r²SCAN run on O at the coincidence interface of Rh(111) with O-terminated α-quartz SiO2(0001), A = 0.81 nm² per solute, coincidence lattice of 13:4 surface meshes, azimuthal rotation 13.9°, SiO2 strained by -1.5% and -1.5% (remark: this method missed its lab check; an idealized interface, with no sites tried inside the SiO2; the host has moments that may be an artifact; the fracture surfaces are metastable; the bare oxygen-rich face may have a lower form) finished: free-surface minus interface segregation energy per solute atom (Rice-Wang, negative = embrittling), with the solute on the Rh fracture surface = -1.13 eV, change in the Griffith work of interfacial separation due to the solute (solute on the Rh fracture surface) = -0.22 J/m²
ωB97X-D3(BJ) run on gaseous ZnEt2(AsH3), name: (arsine)diethylzinc finished: ZPVE = 4.168 eV
r²SCAN on r²SCAN+rVV10 geometries run on hydroxylated anatase TiO2(001), with 4.7 terminal OH per nm², surface Ti atom (bonded to 4 O, and to 2 F of the adsorbate; 1.6 Å below the adsorbate-free surface's top heavy atom; one of 2 alike) beside reacted MoF6 (split into F5MoO (with O from the slab, on Ti) and F (on Ti)), coverage 0.78 per nm² (remark: the real surface's full reconstruction is left out; other products may be lower) finished: ground-state q_Bader(Ti) = 2.37 e, q_Bader(Ti) with the core hole (hole charge included) = 2.18 e, spread of the Ti 2p3/2 initial-state shifts across like atoms (highest minus lowest) = 0.18 eV
transition-state theory on HSE06-D3(BJ)//r²SCAN+rVV10 run on Cl/Ge(110), reaction SiH2Cl2(g) + Cl* → H* + SiHCl3(g) (exchange with a surface group; the two bonds swap partners) at a surface Ge atom, 1.36 nm² surface cell (remark: not checked against measurements; includes the strain of a crowded layer) finished: log10(rate/s⁻¹) per free site from the gas at 1 Torr, 300 °C = -14.4, log10(rate/s⁻¹) per free site from the gas at 1 Torr, 400 °C = -12.1, log10(rate/s⁻¹) per free site from the gas at 1 Torr, 500 °C = -10.4, log10 k (s⁻¹) for barrier crossing from the adsorbed state, 300 °C = -6.3, log10 k (s⁻¹) for barrier crossing from the adsorbed state, 400 °C = -3.7, log10 k (s⁻¹) for barrier crossing from the adsorbed state, 500 °C = -1.8
ωB97M-V//ωB97X-D3(BJ) run on ion-pair production in the gas phase (e + CF3SF5 → CF3⁺ + SF5⁻ + e), parent molecule: trifluoromethylsulfur pentafluoride (remark: not checked against measurements) finished: thermochemical reaction threshold ΔE(0 K) = 7.61 eV
optB88-vdW//rev-vdW-DF2 run on Mo(CH2CHCH2)Cp(CO)2 adsorbed on Mo(321) (remark: the same calculation in rev-vdW-DF2 missed its lab check; some starts fell apart, so it may be short-lived) finished: adsorbate binding energy (negative = attractive) = -5.18 eV, formation energy relative to Mo(s), CH4(g), H2O(g) and H2(g) = 7.04 eV
r²SCAN run on Ti in P6_3/mmc, vacancy-mediated migration of W, occupying the Ti lattice site, associated with a missing Ti atom (remark: not checked against measurements) finished: Eb(solute–vacancy), with Eb > 0 for attraction = 0.15 eV
LAK with a full core hole on r²SCAN geometries run on amorphous InGaZnO4 of low density (5.24 g/cm³), O atom (neighbours Zn at 1.95 Å (which has 4 O), In at 2.05 Å (5 O), In at 2.07 Å (5 O)), defect-free, quenched sample 1, 1 eV broadening, energy scale calibrated to ZnO's measured peak (remark: not checked against measurements; a learned potential made the glass) finished: peak absorption cross section at the oxygen K edge (1st peak out of 3) = 0.94 Mb, oxygen K-edge photoabsorption cross section at peak 2 of 3 = 0.73 Mb, O K-edge absorption cross section at the 3rd of 3 peaks = 0.69 Mb
ωB97M-V//ωB97X-D3(BJ) run on gas-phase dissociation AlPhCl2⁺ → AlPhCl⁺ + Cl (remark: not checked against measurements) finished: ΔE_diss(0 K) = 2.76 eV
transition-state theory on optB88-vdW//r²SCAN+rVV10 run on dehydrated amorphous SiO2 with 1.4 free OH groups per nm² and strained, exposed Si atoms, reaction HfCp(NMe2)3 → Hf(C5H5)(NMe2)2* + NMe2* (opening one of the surface's Si-O bonds; HfCp(NMe2)3 = (cyclopentadienyl)tris(dimethylamido)hafnium), 1.45 nm² periodic slab, gas held at 10 Pa (remark: r2SCAN+rVV10 missed its lab check on sticking probabilities; a lower path may exist; an unconfirmed saddle; one patch of a glass that a learned potential made; the slab has a lower form; with estimated vibrations) finished: log10 of the backward rate constant (s⁻¹) at 250 °C = -1.6, lg of the reactive collision probability at the surface at 250 °C = 0.0
r²SCAN run on bcc W(001) / 4 atomic planes of rock-salt TiN(001) / bcc W(001) junction, listed bottom to top, strain ≤ 2.9%, close-packed rows parallel (remark: an idealized interface) finished: areal Bader charge density of the bottom W = 0.5 e/nm², TiN net Bader charge per unit interface area = -1.1 e/nm², areal Bader charge density of the top W = 0.5 e/nm²
rev-vdW-DF2 run on SiH2SiH2 adsorbed on the Si-terminated CoSi2(111) surface (remark: this method missed its lab check; a bond is so stretched that an adsorbate may be little more than its pieces; some starts fell apart, so it may be short-lived) finished: formation energy relative to SiH4(g) and H2(g) = -1.50 eV